Within GAM, the Bi<sub>Mn</sub> defect in pyrochlore Sc<sub>2</sub>Mn<sub>2</sub>O<sub>7</sub> (sublattice concentration 1/8) is found to have a total spin magnetic moment of the cell of 22 μB and a maximum local spin moment of 3.120 μB.
The Fe<sub>In</sub> defect in wolframite InNbO<sub>4</sub> (sublattice concentration 1/4) was studied in r2SCAN meta-GGA, where its total spin magnetic moment of the cell equals 5 μB and its maximum local spin moment equals 4.038 μB.
Te substituting for Ru in Ba3CaRu2O9 (P63/mmc) (1 in 4) was studied in r2SCAN meta-GGA (remark: not the ground state), where its total spin magnetic moment of the cell equals 8 μB and its maximum local spin moment equals 1.581 μB.
Pb substituting for Ga in Fr2AgGaF6 (Fm-3m) (1 in 4) was studied in HISS (remark: doubtful), where its total spin magnetic moment of the cell equals 1 μB.
Within vdW-DF-cx, the V<sub>P</sub><sup>×</sup> defect in Al<sub>5</sub>NP<sub>4</sub> (No. 82) (30-site supercell) is found to have a total spin magnetic moment of the cell of 0.972 μB and a maximum local spin moment of 0.165 μB.
Within mTASK, the N<sub>O</sub> defect (site 3 of 3) in LaLuSc<sub>2</sub>O<sub>6</sub> (No. 44) (sublattice concentration 1/18) is found to have a total spin magnetic moment of the cell of 1 μB and a maximum local spin moment of 0.620 μB.
Within DFT-LDA, the V<sub>B</sub><sup>×</sup> defect in KBO<sub>2</sub> (No. 167) (48-site supercell) is found to have a total spin magnetic moment of the cell of 1 μB and a maximum local spin moment of 0.457 μB.
Fe substituting for Ge in NaGaGeS4 (I-4) (1 in 4) was studied in DFT-LDA, where its total spin magnetic moment of the cell equals 4 μB and its maximum local spin moment equals 3.021 μB.
Within TASK, the Sb<sub>Zn</sub> defect (site 2 of 3) in Mg<sub>3</sub>Zn<sub>3</sub>S<sub>4</sub>Se<sub>2</sub> (No. 156) (sublattice concentration 1/12) is found to have a total spin magnetic moment of the cell of 1 μB and a maximum local spin moment of 0.340 μB.
Within DFT-LDA, H substituting for O (6-fold site) in CsNaTiO3 (Cmcm) (1 in 18) is found to have a total spin magnetic moment of the cell of 1 μB and a maximum local spin moment of 0.876 μB.
The Cl<sub>O</sub> defect (next to 6 Ba) in Ba<sub>3</sub>NiO<sub>4</sub> (No. 167) (sublattice concentration 1/16) was studied in HSE06 hybrid DFT, where its total spin magnetic moment of the cell equals 7 μB.
Within BEEF-vdW, V_O[0] (site 9 of 10) in CuLi6B4O10 (P1, triclinic) (supercell of 42 atoms) (remark: doubtful: the moment doesn't fit the electron count, so bands are partly filled on this k-mesh) is found to have a total spin magnetic moment of the cell of 0.719 μB and a maximum local spin moment of 0.276 μB.